Simulation summary

Crystal	Space group	System	Method	Result
La3CrAl3Ge2	P31m, No. 157	neutral antisite Cr on the Al sublattice, calculated in a cell of 27 atoms	PBEsol+DMFT	maximum PM-phase persistent d-shell moment 3.918 μ_B; maximum equal-time d-shell moment 4.084 μ_B
ScZrRuCo	F-43m	Ni substituting for Co, 1 in 8	PBEsol+DMFT	maximum PM-phase persistent d-shell moment 0.370 μ_B; maximum equal-time d-shell moment 1.475 μ_B
CoNiCuAl	F-43m, No. 216	-	PBEsol+DMFT	maximum PM-phase persistent d-shell moment 0.322 μ_B; maximum equal-time d-shell moment 1.393 μ_B; quasiparticle mass renormalization 1.606
H4MnAs3NS6	R3	P substituting for N, 1 in 4	PBEsol+DMFT	maximum PM-phase persistent d-shell moment 4.798 μ_B; maximum equal-time d-shell moment 4.819 μ_B